amorphous Al2O3 with 7.2 OH per nm², reaction Mo(CO)6 → Mo(CO)5* + CO at a full inhibitor layer of benzenethiol (bound by PhSH + OH* → C6H5S* + H2O; 2.7 per nm²), 1.11 nm² cell, gas at 10 Pa; transition-state theory on HSE06-D3(BJ)//r2SCAN+rVV10 (remark: not checked against measurements; an unconfirmed saddle; one patch of a glass that a learned potential made; the slab has a lower form; with estimated vibrations); log10 k_fwd (k_fwd in s⁻¹, adsorbed reactant) at 250 °C: -14.0
2×1 reconstruction of Si(100) with one H at each end of every dimer, ordered monolayer of the alkene C12H7F17 (Si-H* + R-CH=CH2 → Si-CH2CH2R*, R = 1H,1H,2H,2H-perfluorodecyl), 2-molecule cell, 3.38 molecules/nm²; optB88-vdW on rev-vdW-DF2 geometries (remark: this kind of calculation missed its lab check; such changes were mostly too negative); change in work function after coating, taken as the vacuum-level step with band bending neglected: 0.67 eV
clean Ru(0001) surface, reaction Ti(NMe2)4 → C8H23N4Ti* + H* (by C-H scission; Ti(NMe2)4 = tetrakis(dimethylamido)titanium) at a full inhibitor layer of acetylacetone (enol) (bound by Hacac → C5H7O2* + ½ H2; 2.5 per nm²), less one molecule per cell,, 1.57 nm² of surface per supercell; r2SCAN+rVV10 (remark: not checked against measurements); apparent activation energy relative to the separated reactants: -0.47 eV; E_a from the adsorbed state: 0.52 eV; inhibitor-induced shift in transition-state energy (inhibited minus uninhibited surface, each at its best site): 2.87 eV; reaction energy from the separated reactants to the adsorbed products: -1.07 eV
gas-phase dissociative electron attachment e⁻ + AlMe2(vinyl) → AlMe2 + C2H3⁻; r2SCAN-D4//ωB97X-D3(BJ) (remark: not checked against measurements); thermochemical reaction threshold ΔE(0 K): 3.16 eV